Computed values

* cubic Rb₂MgCdF₆ in Fm3̄m: PET-MAD-S 1.6 (machine-learned potential) K_0 68 GPa
* rhombohedral LiAuH₂ in R3̄m: PBEsol+D3 K_0 53 GPa
* orthorhombic MoV₂TaC₄ in Pmm2: DFT (PBEsol) K_0 333 GPa
* RhPtNi2Cu4 in Fmm2: DFT (PBEsol) K_0 205 GPa